[HISS] Sr2InNbO6 (P21/c, no. 14), (010) surface, 11.5 Å film: E_vac − E_CBM = 2.37 eV
[r2SCAN] BaSr (Fd-3m, no. 227), (111) surface, 11.0 Å film: surface energy per unit area = 0.45 J m⁻²